First-principles data

When an F atom (in F4S, which has no bond to the surface; bonded to S; accepting an H bond from O; one of 2 alike) of reacted SF6 (split into F4S (with no bond to the surface) and 2 × F (on Si)) on Si0.5Ge0.5(100) with every Si–Ge dimer saturated by OH (on Si) and H (on Ge), adjacent dimers in a row oppositely oriented (surface concentration Γ = 0.82 nm⁻²) is calculated with PBEsol ΔSCF on r2SCAN+rVV10 geometries (remark: its lab check passed, but had no case like this; one random arrangement of the alloy; other products may be lower; less sure, as electrons probably drifted into a level that the hole pulls down), the F 1s core-level binding energy (CLBE, from the surface's pre-adsorption vacuum level, aligned to one measured peak) is 689.97 eV. We ran PBEsol ΔSCF on r2SCAN+rVV10 geometries on an F atom (in F4W; bonded to W; one of 2 alike) of the adsorbed product of the step WF5* → WF4* + F* (earlier: WF6 dissociates at its bond to F) on clean α-Al2O3(0001) (surface concentration Γ = 0.73 nm⁻²) (remark: its lab check passed, but had no case like this; the product may have lower forms; less sure, as electrons probably drifted into a level that the hole pulls down) and found that its F 1s core-level binding energy (CLBE, from the surface's pre-adsorption vacuum level, aligned to one measured peak) is 690.36 eV. We ran r2SCAN ΔSCF on r2SCAN+rVV10 geometries on an F atom (in F5W; bonded to W, and to Ir of the surface; one of 2 alike) of the adsorbed product of the step WF6 → WF5* + F* on clean (111) surface of iridium (surface concentration Γ = 0.98 nm⁻²) (remark: its lab check passed, but had no case like this; the product may have lower forms) and found that its F 1s core-level binding energy (CLBE, Fermi-level reference, aligned to one measured peak) is 683.91 eV. When an F atom (bonded to W, and to Hf of the surface; F-W 1.96 Å, F-surface Hf 2.36 Å) of intact adsorbed WF6 on clean (001) face of HfO2 in the monoclinic phase (surface concentration Γ = 0.95 nm⁻²) is calculated with PBEsol ΔSCF on r2SCAN+rVV10 geometries (remark: its lab check passed, but had no case like this; the surface is metastable, as it has a lower form; at best metastable, as a reacted form is lower; a bond of the surface opens), the F 1s core-level binding energy (CLBE, from the surface's pre-adsorption vacuum level, aligned to one measured peak) is 691.64 eV. When an F atom (bonded to 3 La of the surface; F-surface La 2.51 to 2.62 Å; one of 2 alike) of reacted hexafluorobutadiene (split into 3 × F (on La) and C4F3 (on La and O)) on bare hexagonal La2O3(0001) (coverage 0.83 per nm²) is calculated with r2SCAN ΔSCF on r2SCAN+rVV10 geometries (remark: its lab check passed, but had no case like this; other products may be lower; a little less sure, as it converged slowly), the F 1s core-level binding energy (CLBE, from the surface's pre-adsorption vacuum level, aligned to one measured peak) is 688.14 eV. We ran HSE06 ΔSCF on r2SCAN+rVV10 geometries on a surface F atom (bonded to Al; 0.1 Å below the adsorbate-free surface's top heavy atom; one of 4 alike) beside intact adsorbed H2S on AlN(0001) with 75% F coverage relative to the top-layer Al sites (surface concentration Γ = 1.00 nm⁻²) (remark: its lab check passed, but had no case like this; the slab has an unscreened polarization field; the slab's own field lowers the top's lines by roughly 0.55 eV against the substrate's; a bond of the surface opens) and found that its F 1s core-level binding energy (CLBE, from the surface's pre-adsorption vacuum level, aligned to one measured peak) is 690.55 eV. When an F atom (in CF2; bonded to C; one of 2 alike) of reacted CF3 (split into CF2 (on Ta) and F (on Ta)) on clean, distorted cubic TaN(100) surface (surface concentration Γ = 0.65 nm⁻²) is calculated with RPBE ΔSCF on r2SCAN+rVV10 geometries (remark: its lab check passed, but had no case like this; the thin slab distorts; the surface is metastable, as it has a lower form; the slab is probably too thin, so it may be 0.4 eV off; other products may be lower), the F 1s core-level binding energy (CLBE, Fermi-level reference, aligned to one measured peak) is 685.40 eV. We ran r2SCAN ΔSCF on r2SCAN+rVV10 geometries on an F atom (bonded to C; one of 6 alike) of intact adsorbed hexafluoroacetylacetone (enol) on fluorinated wurtzite ZnO(10-10), with 11.9 F per nm² (coverage 0.75 per nm²) (remark: its lab check passed, but had no case like this; the surface is metastable, as it has a lower form; at best metastable, as a reacted form is lower; a bond of the surface opens) and found that its F 1s core-level binding energy (CLBE, from the surface's pre-adsorption vacuum level, aligned to one measured peak) is 694.57 eV. When an F atom (bonded to Ga and In of the surface) of reacted NF3 (split into F2N (on As) and F (on Ga and In)) on clean In0.5Ga0.5As(110) slab (surface concentration Γ = 0.69 nm⁻²) is calculated with PBEsol ΔSCF on r2SCAN+rVV10 geometries (remark: its lab check passed, but had no case like this; the alloy is an ordered stand-in; other products may be lower), the F 1s core-level binding energy (CLBE, from the surface's pre-adsorption vacuum level, aligned to one measured peak) is 689.17 eV. We ran RPBE ΔSCF on r2SCAN+rVV10 geometries on an F atom (in F5W; bonded to W; F-W 1.88 Å) of the adsorbed product of the step WF6 → WF5* + F* on clean (111) surface of aluminum (surface concentration Γ = 0.91 nm⁻²) (remark: its lab check passed, but had no case like this; the product may have lower forms) and found that its F 1s core-level binding energy (CLBE, Fermi-level reference, aligned to one measured peak) is 683.87 eV. We ran RPBE ΔSCF on r2SCAN+rVV10 geometries on an F atom (bonded to Si; one of 2 alike) of intact adsorbed SiF2 on bare Cu(111) (coverage 1.14 per nm²) (remark: its lab check passed, but had no case like this) and found that its F 1s core-level binding energy (CLBE, Fermi-level reference, aligned to one measured peak) is 685.47 eV. When an F atom (bonded to Ti of the surface; one of 2 alike) of reacted XeF2 (split into Xe (with no bond to the surface) and 2 × F (on Ti)) on TiO2(001) (anatase, hydroxylated, terminal OH at 4.7 nm⁻²) (surface concentration Γ = 0.78 nm⁻²) is calculated with r2SCAN ΔSCF on r2SCAN+rVV10 geometries (remark: its lab check passed, but had no case like this; the real surface's full reconstruction is left out; other products may be lower), the F 1s core-level binding energy (CLBE, from the surface's pre-adsorption vacuum level, aligned to one measured peak) is 689.41 eV.